Simulation summary

β-silicon nitride, manganese dopant on a silicon site, charge -2, spin 5/2, about Cs symmetry, nucleus: N with 3 Si at 1.73 to 1.76 Å, 3.05 Å from the atom with the most spin by r²SCAN on HSE06 geometries → quadrupole coupling eQVzz/h of ¹⁴N -2.35 MHz, net spin on the atom (in its Voronoi cell) 0.019 electrons
2H-aluminum nitride, carbon–hydrogen defect pair (C_{N}–H_{i}), charge -1, spin 1/2, about Cs symmetry, nucleus: N with 4 Al at 1.87 to 1.90 Å, 2.62 Å from the atom with the most spin by r²SCAN on HSE06 geometries (remark: this charge is never the stable one) → quadrupole coupling eQVzz/h of ¹⁴N 0.10 MHz, net spin on the atom (in its Voronoi cell) 0.032 electrons
wurtzite gallium nitride (space group P63mc), titanium interstitial defect, charge +2, spin 1, about C3v symmetry, nucleus: N with 4 Ga at 1.98 to 2.02 Å and 1 Ti at 2.34 Å, 2.34 Å from the atom with the most spin, mean of 3 alike by r²SCAN on HSE06 geometries → quadrupole coupling eQVzz/h of ¹⁴N 0.62 MHz, net spin on the atom (in its Voronoi cell) 0.048 electrons
wurtzite zinc oxide, nitrogen–vacancy defect pair (N_{O}–V_{Zn}), charge +1, spin 1, about C1 symmetry, nucleus: N with 1 O at 1.24 Å and 3 Zn at 2.14 to 2.19 Å, part of the defect and with the most spin by r²SCAN on HSE06 geometries → quadrupole coupling eQVzz/h of ¹⁴N 1.99 MHz, net spin on the atom (in its Voronoi cell) 0.841 electrons
sinoite (disilicon dinitride oxide), vacancy–vacancy defect pair (V_{O}–V_{O}), charge -1, spin 1/2, about Cs symmetry, nucleus: N with 3 Si at 1.72 to 1.83 Å, 1.83 Å from the atom with the most spin, mean of 2 alike by r²SCAN on HSE06 geometries → quadrupole coupling eQVzz/h of ¹⁴N -2.26 MHz, net spin on the atom (in its Voronoi cell) 0.025 electrons
h-boron nitride (space group P63/mmc), vacancy–hydrogen defect pair (V_{B}–H_{i}), at the measured lattice, charge -1, spin 1/2, about C2v symmetry, nucleus: N with 2 B at 1.39 to 1.41 Å, with the most spin, mean of 2 alike by r²SCAN on HSE06 geometries → quadrupole coupling eQVzz/h of ¹⁴N 1.01 MHz, net spin on the atom (in its Voronoi cell) 0.424 electrons
monoclinic HfO2 (space group P21/c), N on O's site next to Si on Hf's site, charge +2, spin 1/2, on the O site with 3 Hf at a mean 2.08 Å, about C1 symmetry, nucleus: N with 1 O at 1.36 Å, 1 Si at 1.82 Å and 1 Hf at 2.22 Å, part of the defect and with the most spin by PBEsol on HSE06 geometries (remark: the sign means little, as η is near 1) → quadrupole coupling eQVzz/h of ¹⁴N -4.72 MHz